Simulation summary

Formula, Case, Theory, "R(As-Ga) in the transition-state geometry, new bond [Å]", "R(H-As) in the transition-state geometry, new bond [Å]", TS bond length of the As–H bond that is cleaved [Å], Minimum possible magnitude of the imaginary frequency at the saddle point [cm⁻¹]
clean GaAs(001)-c(4×4)α, "reaction AsH3(g) → AsH2* + H* (dissociative adsorption; AsH2 goes to the Ga atom and H to the As atom) at the two atoms of one dimer (bare Ga and bare As), the dimer is the middle one of its block, 1.28 nm² cell", r2SCAN+rVV10, 2.48, 1.81, 1.85, 830